Computed values

At the HSE06 on r²SCAN geometries level, an O atom (bonded to 2 In and 1 Ga; 3.69 Å from the defect) at an O vacancy holding one H (charge -1; as H on metal; the missing O was bonded to 2 In, 1 Ga and 1 Zn; nearest metals In at 1.6 Å, In at 2.0 Å, Zn at 2.2 Å, Ga at 3.3 Å and Ga at 3.4 Å) in amorphous InGaZnO$_{4}$ (remark: such values missed their lab check; a learned potential made the glass; metals trap two of the electrons, and in HSE06 such forms are almost never as stable as charge +1; the sign means little, as η is near 1) shows a quadrupole coupling C_Q of ¹⁷O of -3.87 MHz.